Calculated properties

VPt2Te6, ultrathin sheet / PBE / net magnetic moment μ 0.18 Bohr magnetons per atom
Fe4N (space group Pm-3m), +0.5% uniaxial strain along [001] / PBEsol (remark: doubtful) / net magnetic moment μ 1.59 Bohr magnetons per atom; vs experiment: unstrained Fe4N (Pm-3m): saturation moment per atom 1.78 μB (0 K, absolute saturation)